When the band of the O-H stretch of weakly hydrogen-bonded OH bonded to three La (2 modes per cell) at the reacting site after the step O-H* + MoO2Cl2 → O-MoO2Cl* + HCl on hydroxylated hexagonal La2O3(0001) surface with 10.0 OH/nm² (cell covering 1.2 square nanometres) is calculated with r2SCAN+rVV10 (remark: such values missed their lab check in r2SCAN+rVV10; one of several forms of this termination; the product may have lower forms; rough for a hydrogen-bonded group), the anharmonic wavenumber (Morse estimate) is 3568 cm-1.
We ran r2SCAN+rVV10 on the band of the O-H stretch of weakly hydrogen-bonded OH bonded to Si (the higher in wavenumber of 2 such; 2 modes per cell) at the reacting site before the step O-H* + Hf(MeCp)2Me(OMe) → O-Hf(MeCp)2(OMe)* + CH4 on α-cristobalite SiO2(101) with a single-silanol density of 4.9 nm⁻² (cell covering 1.6 square nanometres) (remark: such values missed their lab check in r2SCAN+rVV10; rough for a hydrogen-bonded group) and found that its anharmonic wavenumber (Morse estimate) is 3582 cm-1.
When the band of the O-H stretch of weakly hydrogen-bonded OH bonded to two Al (the lower in wavenumber of 2 such; one mode per cell) at the reacting site before the step O-H* + O-SiMe2(NMe2)* → (O)2SiMe2* + HNMe2 (earlier: SiMe2(NMe2)2 binds at O-H and loses NMe2 as HNMe2) on hydroxylated α-Al2O3(0001), with 15.3 bridging OH per nm² (1.4 nm² cell) is calculated with r2SCAN+rVV10 (remark: such values missed their lab check in r2SCAN+rVV10; rough for a hydrogen-bonded group), the anharmonic wavenumber (Morse estimate) is 3666 cm-1.
We ran r2SCAN+rVV10 on the band of the S-H stretch of hydrogen-bonded SH2 bonded to Zn (the higher in wavenumber of 2 such; one mode per cell) at the reacting site after the step S-H* + MoO2Cl2 → S-MoO2Cl* + HCl on zinc-blende ZnS(110), with one H2S for each top Zn, a third of them split into SH and H (1.2 nm² cell) (remark: the product may have lower forms; rough for a hydrogen-bonded group) and found that its anharmonic wavenumber (Morse estimate) is 2423 cm-1.
We ran r2SCAN+rVV10 on the band of the O-H stretch of hydrogen-bonded OH bonded to two Hf (one mode per cell) at the reacting site after the step O-H* + RuCp2 → O-Ru(C5H5)* + CpH on hydroxylated monoclinic HfO2(-111) slab carrying 2.3 bridging and 2.3 terminal OH groups per square nanometer (cell covering 1.3 square nanometres) (remark: such values missed their lab check in r2SCAN+rVV10; the product may have lower forms; rough for a hydrogen-bonded group) and found that its anharmonic wavenumber (Morse estimate) is 3008 cm-1.
We ran r2SCAN+rVV10 on the band of the N-H stretch of weakly hydrogen-bonded NH bonded to Al and Hf (one mode per cell) at the reacting site after the step N-H* + Hf(NEtMe)4 → N-Hf(NEtMe)3* + HNEtMe on (10-10) surface of AlN with one NH2 group bonded to each outermost aluminum and one hydrogen atom to each outermost nitrogen (cell covering 0.9 square nanometres) (remark: noisy force constants; the product may have lower forms; rough for a hydrogen-bonded group) and found that its anharmonic wavenumber (Morse estimate) is 3243 cm-1.
We ran r2SCAN+rVV10 on the band of the N-H stretch of hydrogen-bonded NH bonded to two Si (one mode per cell) at the reacting site before the step O-H* + SiMe3(NMe2) → O-SiMe3* + HNMe2 on β-Si3N4(0001) with 6.0 OH and 6.0 NH per nm² (1.5 nm² cell) (remark: such values missed their lab check in r2SCAN+rVV10; rough for a hydrogen-bonded group) and found that its anharmonic wavenumber (Morse estimate) is 3240 cm-1.
When the band of the O-H stretch of weakly hydrogen-bonded OH bonded to Ga (one mode per cell) at the reacting site after the step O-H* + AlMe3 → O-AlMe2* + CH4 on a-InGaZnO4 with 6.9 surface OH sites per nm² (cell covering 1.2 square nanometres) is calculated with r2SCAN+rVV10 (remark: such values missed their lab check in r2SCAN+rVV10; one small patch, and a learned potential made the glass; the product may have lower forms; rough for a hydrogen-bonded group), the anharmonic wavenumber (Morse estimate) is 3573 cm-1.